## LaCoPoO6 (space group P312), +4.5% biaxial strain in the (0001) plane, other dimensions held
r²SCAN results
average nearest-neighbour interatomic distance: 2.032 Å
shortest bond length from La to its first coordination sphere: 2.530 Å
distance from La to its farthest first-shell neighbor: 2.530 Å

## Au2SnSSe2 (space group Cmc2_1, no. 36), with the lattice vectors of Ag2SnSSe2
r²SCAN results
average nearest-neighbour interatomic distance: 2.497 Å
mean distance d_avg of the 4 nearest atoms from the Au site: 2.675 Å

## orthorhombic LaInO3 (space group Pnma), -2.25% uniaxial strain along [100], other dimensions held
r²SCAN results
average nearest-neighbour interatomic distance: 2.193 Å
shortest bond length from O to its first coordination sphere: 2.142 Å
distance from O to its farthest first-shell neighbor: 2.487 Å

## ordered Ba0.5Sr0.5Zn2 (space group P6/mmm, no. 191), with the lattice vectors of BaSrAu4
r²SCAN results
average nearest-neighbour interatomic distance: 2.990 Å
mean distance d_avg of the 3 nearest atoms from the Zn site: 2.769 Å

## Na2CdSiSe2Te2 (space group C2, no. 5), with the lattice vectors of Ag2CdSiSe2Te2
PBEsol results
average nearest-neighbour interatomic distance: 2.477 Å
mean distance d_avg of the 4 nearest atoms from the Na site: 2.814 Å

## MgSc3Cu2 (space group P4/mmm, no. 123), with the lattice vectors of MgSc3Ru2
r²SCAN results
average nearest-neighbour interatomic distance: 2.837 Å
mean distance d_avg of the 8 nearest atoms from the Cu site: 2.787 Å

## Mg2NbPd3 (space group P4/mmm, no. 123), under biaxial strain of +2% in the (100) plane, other dimensions fixed
r²SCAN results
average nearest-neighbour interatomic distance: 2.790 Å
shortest bond length from Mg to its first coordination sphere: 2.770 Å
distance from Mg to its farthest first-shell neighbor: 3.003 Å

## ordered Cs0.5K0.5Br (space group Fm-3m, no. 225), with the lattice vectors of RbKBr2
r²SCAN results
average nearest-neighbour interatomic distance: 3.514 Å
mean distance d_avg of the 8 nearest atoms from the Cs site: 3.514 Å